First-principles data

Within optB88-vdW, the tetragonal hafnium titanate (110) surface (I4$_{1}$md, No. 109) (film thickness 9.4 Å) (remark: doubtful) is found to have an electron affinity of 6.7 eV.
Within PBE, a neutral vacancy on the Mg sublattice in cubic AlAg$_{2}$Mg (Fm$\bar{3}$m, No. 225) (calculated in a cell of 32 atoms) is found to have a density of states within about 0.4 eV of the Fermi level of 0.252 states/eV per atom.
A thin film exposing the (100) face of In$_{3}$ScTe$_{4}$ (about 8 Å thick, with sulfur in place of the outermost tellurium) was studied in LDA, where its electron affinity equals 5.0 eV.
Within LDA, the 2H-germanium (11$\bar{2}$0) surface (film thickness: 12.0 Å, termination: H) is found to have an electron affinity of 3.5 eV.
Within HSE06, the (100) surface of nadorite (PbSbO$_{2}$Cl) (film thickness 8.5 Å) is found to have a calculated smallest direct gap of 2.127 eV.
Within r2SCAN+rVV10, a 2D sheet of monoclinic SnGe$_{3}$Se$_{4}$ (P2$_{1}$/m, No. 11) (2-layer) is found to have a hole mass (harmonic mean over directions) of 0.227 m_e.
Within EAM (force field), monoclinic Ni$_{2}$Mo$_{3}$ (C2/m, No. 12) is found to have a bulk modulus of 157 GPa.
W replacing Zr in monoclinic Zr$_{2}$Hf$_{3}$N$_{5}$ (C2/m, No. 12) (on 1 of 6 sublattice sites) was studied in PBE, where its density of states within about 0.4 eV of the Fermi level equals 0.305 states/eV per atom.
Ge replacing B in KBBF (Be$_{2}$KBO$_{3}$F$_{2}$) (on 1 of 4 sublattice sites) was studied in PBE+D3, where its net spin moment of the cell equals 1 μB and its largest spin moment on one atom equals 0.200 μB.
tetragonal RuFe (P4/mmm, No. 123) was studied in r²SCAN, where its density of states within about 0.4 eV of the Fermi level equals 1.307 states/eV per atom.
Within PBE+D3(BJ), a neutral Br interstitial in AgScBr4 (R-3m) (24-atom cell) is found to have a density of states within about 0.4 eV of the Fermi level of 0.787 states/eV per atom.
Within SCAN, orthorhombic Al$_{8}$Cu$_{4}$Y (Immm, No. 71) is found to have a density of states within about 0.4 eV of the Fermi level of 0.256 states/eV per atom.